Calculations on the TaCoNiAl(110) surface (F-43m) (6.3 Å thick layer) with HISS (remark: doubtful: it includes the strain energy of another functional's geometry) yield an E_surf of 2.2 J/m².
With PET-OMAD-S (machine-learned potential), we obtain for the K2HfH6(10-10) surface (P-62m) (10.9 Å thick layer) an E_surf of 0.4 J/m².
With mBEEF, we obtain for the CdSnS2(11-20) surface (P6_3mc) (10.2 Å thick layer) (remark: doubtful: it includes the strain energy of another functional's geometry) an E_surf of 0.1 J/m².
Calculations on the BaGa3(10-11) surface (P6_3/mmc) (10.9 Å thick layer) with r2SCAN+D3(BJ) (remark: doubtful: it includes the strain energy of another functional's geometry) yield an E_surf of 0.7 J/m².
Calculations on the (100) surface of Sc5HfN4 (C2/m) (6.7 Å film) with DFT-PBEsol yield an E_surf of 1.3 J/m².
With OFR2, we obtain for the CaZn2Sn2(100) surface (I4/mmm) (9.0 Å thick layer) (remark: doubtful: it includes the strain energy of another functional's geometry) an E_surf of 0.6 J/m².
With optB88-vdW, we obtain for the Mg2Pd3Zn4(010) surface (C2/m) (5.9 Å thick layer) (remark: doubtful: it includes the strain energy of another functional's geometry) an E_surf of 1.4 J/m².
Calculations on the Ti4IrCu(110) surface (P4/mmm) (8.5 Å thick layer) with DFT (r2SCAN) yield an E_surf of 2.2 J/m².